Simulation summary

Compound, Space group, System, Theory, Density [g/cm³], Volume change from the perfect crystal with as many sites (uncertain by 0.5 points or more) [%]
NiAl, Pm-3m, "randomly placed Pt atoms on Ni sites, 6.1 per 100 lattice sites, or 12% of the Ni sites", PBEsol, 7.05, 3.4